DFT results

1. β-trisilicon tetranitride, germanium–vacancy defect pair (Ge_Si–V_Si), charge -1, spin 1/2, about C1 symmetry, nucleus: N with 3 Si at 1.74 to 1.75 Å, 2.6 Å from the atom with the most spin: PBEsol on HSE06 geometries isotropic ¹⁴N hyperfine coupling a 8.36 MHz, axial ¹⁴N hyperfine coupling b (A∥ = a + 2b) 5.85 MHz, quadrupole coupling eQVzz/h of ¹⁴N -1.54 MHz, net spin on the atom (in its Voronoi cell) 0.111 electrons